Calculated properties

CaMgGa2Al in I-4m2 by PET-OMat-S (machine-learned potential) => G_VRH 33.04 GPa, Hill-averaged Young's modulus 81.36 GPa, stiffness matrix element C11 85.88 GPa, stiffness matrix element C12 32.60 GPa, stiffness matrix element C13 29.28 GPa, stiffness matrix element C33 100.5 GPa
Re6Ta5Si in Cmmm, #65 by PET-MAD-S 1.6 (machine-learned potential) => G_VRH 113.4 GPa, Hill-averaged Young's modulus 288.2 GPa, highest Γ-point phonon frequency of the simulation cell 232.7 cm⁻¹, Hill-averaged Poisson ratio 0.271, longitudinal acoustic velocity (polycrystalline average) 4.462 km s⁻¹, transverse acoustic velocity vT in polycrystalline form 2.503 km s⁻¹
BiSbO3 in P21, #4 by SevenNet-0 (machine-learned potential) => G_VRH 14.91 GPa, Hill-averaged Young's modulus 36.97 GPa, highest Γ-point phonon frequency of the simulation cell 553.7 cm⁻¹, Hill-averaged Poisson ratio 0.240, longitudinal acoustic velocity (polycrystalline average) 2.438 km s⁻¹, transverse acoustic velocity vT in polycrystalline form 1.426 km s⁻¹
K2FrAs in Fm-3m, #225 by DFT (PBEsol) => G_VRH 7.32 GPa, Hill-averaged Young's modulus 18.95 GPa, stiffness matrix element C11 24.19 GPa, stiffness matrix element C12 10.96 GPa, stiffness matrix element C44 7.83 GPa
CdSr3CaO5 in Cm by SevenNet-l3i5 (machine-learned potential) => G_VRH 46.13 GPa, Hill-averaged Young's modulus 117.5 GPa, highest Γ-point phonon frequency of the simulation cell 436.3 cm⁻¹, formation energy referenced to the C2/m phases of CdSr4O5 and CdCa4O5 13.65 meV per atom, Hill-averaged Poisson ratio 0.274, longitudinal acoustic velocity (polycrystalline average) 5.396 km s⁻¹
Ag3Cu5Pd in Imm2, #44 by MACE-MPA-0 (machine-learned potential) => G_VRH 34.13 GPa, Hill-averaged Young's modulus 93.02 GPa, highest Γ-point phonon frequency of the simulation cell 184.7 cm⁻¹, formation energy referenced to the I4/mmm phases of PdCu8 and PdAg8 81.20 meV per atom, Hill-averaged Poisson ratio 0.363, longitudinal acoustic velocity (polycrystalline average) 4.079 km s⁻¹
Au4Pd3 in Immm, #71 by EAM (force field) => G_VRH 35.86 GPa, Hill-averaged Young's modulus 100.7 GPa, Hill-averaged Poisson ratio 0.404, longitudinal acoustic velocity (polycrystalline average) 3.688 km s⁻¹, transverse acoustic velocity vT in polycrystalline form 1.478 km s⁻¹, θD from the mean sound velocity 197.8 K
AlGa2Ta in I4/mmm, #139 by PET-OMAD-S (machine-learned potential) => G_VRH 65.63 GPa, Hill-averaged Young's modulus 168.9 GPa, stiffness matrix element C11 194.8 GPa, stiffness matrix element C12 139.2 GPa, stiffness matrix element C13 62.36 GPa, stiffness matrix element C33 268.9 GPa
CoPt5Ni4 in P4/mmm by SevenNet-0 (machine-learned potential) => G_VRH 75.09 GPa, Hill-averaged Young's modulus 204.5 GPa, stiffness matrix element C11 370.9 GPa, stiffness matrix element C12 149.3 GPa, stiffness matrix element C13 214.2 GPa, stiffness matrix element C33 319.9 GPa
Ga3AlHg2Se4Te4 in C2, #5 by PET-OMAD-S (machine-learned potential) => G_VRH 17.79 GPa, Hill-averaged Young's modulus 45.12 GPa, highest Γ-point phonon frequency of the simulation cell 343.7 cm⁻¹, formation energy referenced to the C2 phases of HgGa2Se2Te2 and HgAl2Se2Te2 1.554 meV per atom, Hill-averaged Poisson ratio 0.269, longitudinal acoustic velocity (polycrystalline average) 3.032 km s⁻¹
Bi4Te4SeS in P2/m, #10 by PET-OMAD-S+D3(BJ) (machine-learned potential) => G_VRH 22.71 GPa, Hill-averaged Young's modulus 58.20 GPa, highest Γ-point phonon frequency of the simulation cell 192.0 cm⁻¹, formation energy referenced to the R-3m phases of Bi2Te2Se and Bi2Te2S 1.796 meV per atom, Hill-averaged Poisson ratio 0.281
Y4As2PSb in Cmmm, #65 by PET-MAD-S 1.6 (machine-learned potential) => G_VRH 49.45 GPa, Hill-averaged Young's modulus 120.5 GPa, highest Γ-point phonon frequency of the simulation cell 247.7 cm⁻¹, formation energy referenced to the Cmmm phases of Y4As3Sb and Y4P3Sb -6.945 meV per atom, Hill-averaged Poisson ratio 0.218, longitudinal acoustic velocity (polycrystalline average) 5.054 km s⁻¹
ZrPd4Zn5 in P4/mmm by MACE-MPA-0 (machine-learned potential) (remark: doubtful: the cell is unstable against strain in DFT) => G_VRH 31.94 GPa, Hill-averaged Young's modulus 87.61 GPa, stiffness matrix element C11 122.7 GPa, stiffness matrix element C12 109.9 GPa, stiffness matrix element C13 105.1 GPa, stiffness matrix element C33 136.6 GPa
CaSrBa2P2O in Immm, #71 by DFT (PBEsol) => G_VRH 32.32 GPa, Hill-averaged Young's modulus 80.49 GPa, highest Γ-point phonon frequency of the simulation cell 385.9 cm⁻¹, formation energy referenced to the I4/mmm phases of Ba2Sr2P2O and Ba2Ca2P2O 10.98 meV per atom, Hill-averaged Poisson ratio 0.245, longitudinal acoustic velocity (polycrystalline average) 4.700 km s⁻¹
PdNi4Ru in P4/mmm, #123 by PET-OMat-S (machine-learned potential) => G_VRH 91.08 GPa, Hill-averaged Young's modulus 237.8 GPa, stiffness matrix element C11 343.2 GPa, stiffness matrix element C12 123.2 GPa, stiffness matrix element C13 163.2 GPa, stiffness matrix element C33 253.9 GPa
AuPd3Fe2 in P4/mmm, #123 by EAM (force field) => G_VRH 44.29 GPa, Hill-averaged Young's modulus 122.3 GPa, stiffness matrix element C11 257.1 GPa, stiffness matrix element C12 123.0 GPa, stiffness matrix element C13 159.2 GPa, stiffness matrix element C33 169.8 GPa
Cd3Se2S in F222 by Stillinger-Weber (force field) => G_VRH 34.25 GPa, Hill-averaged Young's modulus 85.33 GPa, Hill-averaged Poisson ratio 0.246, longitudinal acoustic velocity (polycrystalline average) 4.312 km s⁻¹, transverse acoustic velocity vT in polycrystalline form 2.504 km s⁻¹, θD from the mean sound velocity 276.7 K
SrNbNO2 in I4cm by MACE-MPA-0+D3(BJ) (machine-learned potential) => G_VRH 83.01 GPa, Hill-averaged Young's modulus 210.5 GPa, stiffness matrix element C11 266.7 GPa, stiffness matrix element C12 106.7 GPa, stiffness matrix element C13 97.95 GPa, stiffness matrix element C33 227.9 GPa
In6Zr5Hf in Immm, #71 by MACE-MPA-0 (machine-learned potential) => G_VRH 48.33 GPa, Hill-averaged Young's modulus 125.4 GPa, Hill-averaged Poisson ratio 0.297, longitudinal acoustic velocity (polycrystalline average) 4.494 km s⁻¹, transverse acoustic velocity vT in polycrystalline form 2.415 km s⁻¹, θD from the mean sound velocity 286.1 K
AgMgCa2Sr2 in P-1, #2 by PET-OMat-S (machine-learned potential) => G_VRH 5.24 GPa, Hill-averaged Young's modulus 14.40 GPa, highest Γ-point phonon frequency of the simulation cell 187.6 cm⁻¹, Hill-averaged Poisson ratio 0.375, longitudinal acoustic velocity (polycrystalline average) 3.051 km s⁻¹, transverse acoustic velocity vT in polycrystalline form 1.365 km s⁻¹
Pt2VTa5 in P-4m2, #115 by MACE-MPA-0 (machine-learned potential) => G_VRH 107.5 GPa, Hill-averaged Young's modulus 285.9 GPa, highest Γ-point phonon frequency of the simulation cell 178.1 cm⁻¹, formation energy referenced to the Pm-3n phases of V3Pt and Ta3Pt 1.226 meV per atom, Hill-averaged Poisson ratio 0.330, longitudinal acoustic velocity (polycrystalline average) 5.040 km s⁻¹
SnPb2SeTe2 in P3m1, #156 by DFT (PBEsol) => G_VRH 28.91 GPa, Hill-averaged Young's modulus 72.21 GPa, stiffness matrix element C11 84.86 GPa, stiffness matrix element C12 22.25 GPa, stiffness matrix element C13 37.10 GPa
Ga2AuLa in Cmcm, #63 by PET-OMat-S (machine-learned potential) => G_VRH 39.55 GPa, Hill-averaged Young's modulus 100.7 GPa, Hill-averaged Poisson ratio 0.274, longitudinal acoustic velocity (polycrystalline average) 3.711 km s⁻¹, transverse acoustic velocity vT in polycrystalline form 2.072 km s⁻¹, θD from the mean sound velocity 247.3 K
InNbTi2 in P4/mmm, #123 by MACE-MPA-0 (machine-learned potential) => G_VRH 47.08 GPa, Hill-averaged Young's modulus 124.6 GPa, stiffness matrix element C11 149.2 GPa, stiffness matrix element C12 106.6 GPa, stiffness matrix element C13 87.08 GPa, stiffness matrix element C33 202.7 GPa
Fe3Sc in R-3m, #166 by MACE-MPA-0 (machine-learned potential) => G_VRH 68.28 GPa, Hill-averaged Young's modulus 172.2 GPa, stiffness matrix element C11 209.3 GPa, stiffness matrix element C12 74.09 GPa, stiffness matrix element C13 71.48 GPa, stiffness matrix element C33 228.9 GPa
B5N3As2 in Cm by MACE-MPA-0 (machine-learned potential) (remark: doubtful: it relaxed to a cell whose proportions differ from the given one's by over 8%) => G_VRH 127.8 GPa, Hill-averaged Young's modulus 317.0 GPa, Hill-averaged Poisson ratio 0.240, Vickers hardness HV from an empirical formula 19.30 GPa
Ag4CuIn in Amm2 by PET-MAD-S 1.6 (machine-learned potential) => G_VRH 25.64 GPa, Hill-averaged Young's modulus 69.80 GPa, Hill-averaged Poisson ratio 0.361, longitudinal acoustic velocity (polycrystalline average) 3.467 km s⁻¹, transverse acoustic velocity vT in polycrystalline form 1.617 km s⁻¹, θD from the mean sound velocity 210.0 K
Li2BeGe in Imm2 by r2SCAN meta-GGA => G_VRH 57.50 GPa, Hill-averaged Young's modulus 131.2 GPa, Hill-averaged Poisson ratio 0.141, longitudinal acoustic velocity (polycrystalline average) 6.546 km s⁻¹, transverse acoustic velocity vT in polycrystalline form 4.232 km s⁻¹, θD from the mean sound velocity 598.1 K
Sr4PSbCl2 in P2/m, #10 by HSE06 hybrid DFT => G_VRH 15.09 GPa, Hill-averaged Young's modulus 38.24 GPa, Hill-averaged Poisson ratio 0.267, longitudinal acoustic velocity (polycrystalline average) 3.618 km s⁻¹, transverse acoustic velocity vT in polycrystalline form 2.039 km s⁻¹, θD from the mean sound velocity 210.9 K
PtFe2Ta in I-4m2, #119 by MACE-MPA-0 (machine-learned potential) => G_VRH 75.27 GPa, Hill-averaged Young's modulus 201.8 GPa, stiffness matrix element C11 252.9 GPa, stiffness matrix element C12 184.0 GPa, stiffness matrix element C13 183.6 GPa, stiffness matrix element C33 295.0 GPa
Al2CoMnAg4S8 in C2, #5 by MACE-MPA-0 (machine-learned potential) => G_VRH 13.04 GPa, Hill-averaged Young's modulus 36.48 GPa, highest Γ-point phonon frequency of the simulation cell 389.9 cm⁻¹, formation energy referenced to the I-4 phases of Ag2MnAlS4 and Ag2CoAlS4 1.168 meV per atom, Hill-averaged Poisson ratio 0.399, longitudinal acoustic velocity (polycrystalline average) 4.328 km s⁻¹
LaCuAl3 in Fmm2 by MACE-MPA-0 (machine-learned potential) => G_VRH 51.14 GPa, Hill-averaged Young's modulus 126.2 GPa, stiffness matrix element C11 141.4 GPa, stiffness matrix element C12 33.22 GPa, stiffness matrix element C13 59.62 GPa, stiffness matrix element C33 125.7 GPa